Simulation summary

In2Ni2La [C2/m]
functional: GGA-PBEsol
heat of formation: -0.42 eV per atom

NiTi4C2 [Cmcm]
functional: r²SCAN
heat of formation: -0.72 eV per atom

α-RbN3 [I4/mcm]
functional: r²SCAN
heat of formation: -0.18 eV per atom
experimental value: formation enthalpy -0.000751 eV/atom

Mo5Ti [C2/m]
functional: r²SCAN
heat of formation: -0.12 eV per atom